DFT results

compound  symmetry  system  theory  remark  work function [eV]
NiCoGeSi  P2_1  (001) slab, 13.8 Å film  DFT-LDA  -  4.6
Ni  -  thin film exposing the (11-20) face, about 8 Å thick, with Co for the outermost Ni  DFT-LDA  -  4.3
NiTiGe2  -  thin film exposing the (110) face, about 10 Å thick (on the ordered crystal's own axes), with Co for the outermost Ni  DFT (PBE)  -  4.4
W2Ti  P-3m1  (0001) slab, 11.0 Å film  DFT (PBEsol)  -  4.1
Al5V2  P4/mbm  (100) slab, 9.0 Å film  revPBE  -  3.8
Ti2NP  R-3m  (11-20) slab, 6.4 Å film  DFT (PBE)  -  4.0
BeVMn  Ama2  (010) surface, 7.7 Å film  DFT (PBEsol)  doubtful  4.3
FeS  P4/nmm  2D sheet, 5 layers  PW91  doubtful  4.9
TiSe2  -  sheet  r2SCAN meta-GGA  -  5.4
MoW  Cmmm  (010) slab, 9.0 Å film  r²SCAN+rVV10  -  4.9
CdO  Fm-3m  (001) slab, 11.6 Å film  revPBE+D3(BJ)  doubtful  4.6
Al2Ga2PdGe  R3m  (11-20) slab, 8.6 Å film  DFT-LDA  -  4.7
NiCo5Ru  Cm  (010) slab, 6.3 Å film  DFT (PBE)  -  4.5
MnCoP2  Pmn2_1  (010) slab, 5.1 Å film  DFT (PBEsol)  doubtful  4.9
BiGa  -  thin film exposing the (110) face, about 11 Å thick  DFT (PBE)  -  4.0
GeSb2Se4  R-3m  (10-11) surface, 10.6 Å film  DFT-LDA  -  5.2